Calculated properties

| formula | space group | theory | remark | result |
|---|---|---|---|---|
| tetragonal Ag3Br4Rb | I-42m | r2SCAN+rVV10 | - | effective mass of electrons 0.27 mₑ |
| orthorhombic AuNa2Sb | Cmcm | r2SCAN+rVV10 | - | effective mass of electrons 0.23 mₑ |
| Sr2MnScO6 | Fm-3m | r2SCAN+U | metallic, and in good metals electrons carry most of the heat | K/μ 1.71; longitudinal sound velocity 7.58 km s⁻¹; shear wave velocity 4.35 km s⁻¹; mean sound velocity v_m 4.83 km s⁻¹; Debye temperature 624 K; minimal lattice thermal conductivity (k_min) 1.7 W/m·K |
| orthorhombic CuFe2Pd6 | Fmmm | r²SCAN | - | stiffness matrix element C44 89.2 GPa; stiffness matrix element C55 64.0 GPa; stiffness matrix element C66 89.4 GPa |
| tetragonal B2GeHf2Ru5 | P4/mbm | r²SCAN | - | atomic volume 13.2 Å3/atom |
| orthorhombic CrFe5 | Cmmm | r²SCAN | - | Fermi-level density of states 0.54 per eV per atom |
| cubic Ir4LaY | F-43m | r²SCAN | - | plasma energy 2.28 eV; r.m.s. Fermi speed 3.03 ×10⁵ m/s; product of electrical resistivity ρ and carrier mean free path λ 31.8 ×10⁻¹⁶ Ω m² |
| triclinic O13P4Rb2Si | P-1 | r2SCAN with spin–orbit coupling | - | bandgap (r2SCAN, SOC included) 6.19 eV |
| Rb2GeI2Cl2 | I4/mmm | r2SCAN+rVV10 | - | effective mass of electrons 0.34 mₑ |
| rhombohedral Al7Nb6 | R-3m | r²SCAN | - | reflectivity for light of wavelength 450 nm 52 %; reflectivity for light of wavelength 550 nm 55 %; reflectivity for light of wavelength 633 nm 56 %; reflectivity for light of wavelength 650 nm 57 % |
| cubic Cs2F6PbPd | Fm-3m | HSE06 | - | calculated E_g (direct) 3.27 eV |
| orthorhombic AlIrRhY2 | Imm2 | r²SCAN | - | N(E_F) with SOC 0.47 per eV per atom; spin-orbit-corrected cohesive energy E_coh 5.65 eV atom⁻¹ |